At the LDA level, cubic NaBaP (F-43m, cubic) shows an isotropic Poisson ratio (VRH) of 0.332, an aggregate compressional wave velocity VP of 3.823 km s⁻¹, a vt (polycrystal) of 1.917 km s⁻¹ and a Debye temperature ΘD from the average sound velocity of 204.6 K. At the PBEsol level, ZrW2 (Fd-3m) shows an isotropic Poisson ratio (VRH) of 0.325, an aggregate compressional wave velocity VP of 4.992 km s⁻¹, a vt (polycrystal) of 2.540 km s⁻¹ and a Debye temperature ΘD from the average sound velocity of 322.4 K. At the HSE06 level, cubic Sc3BiN (Pm-3m, cubic) (at the lattice parameters of Sc3InN) shows an isotropic Poisson ratio (VRH) of 0.284, an aggregate compressional wave velocity VP of 5.416 km s⁻¹, a vt (polycrystal) of 2.974 km s⁻¹ and a Debye temperature ΘD from the average sound velocity of 379.4 K. At the PBEsol level, tetragonal Rb2MnI4 (I4/mmm, tetragonal) (remark: not the ground state) shows an isotropic Poisson ratio (VRH) of 0.338, an aggregate compressional wave velocity VP of 2.301 km s⁻¹, a vt (polycrystal) of 1.139 km s⁻¹ and a Debye temperature ΘD from the average sound velocity of 110.0 K. According to PBEsol, cubic Cr6SnP (Pm-3, cubic) has an isotropic Poisson ratio (VRH) of 0.268, an aggregate compressional wave velocity VP of 6.401 km s⁻¹, a vt (polycrystal) of 3.606 km s⁻¹ and a Debye temperature ΘD from the average sound velocity of 519.6 K. According to r2SCAN, cubic LiTiRhPb (F-43m, cubic) (at the lattice parameters of LiZrRhPb) has an isotropic Poisson ratio (VRH) of 0.341, an aggregate compressional wave velocity VP of 3.809 km s⁻¹, a vt (polycrystal) of 1.873 km s⁻¹ and a Debye temperature ΘD from the average sound velocity of 241.9 K. According to vdW-DF2, Cs2TlAlCl6 (Fm-3m) has an isotropic Poisson ratio (VRH) of 0.351, an aggregate compressional wave velocity VP of 3.333 km s⁻¹, a vt (polycrystal) of 1.595 km s⁻¹ and a Debye temperature ΘD from the average sound velocity of 167.8 K. At the LDA level, LiBa2O6Br (Fm-3m) shows an isotropic Poisson ratio (VRH) of 0.258, an aggregate compressional wave velocity VP of 5.599 km s⁻¹, a vt (polycrystal) of 3.199 km s⁻¹ and a Debye temperature ΘD from the average sound velocity of 455.9 K.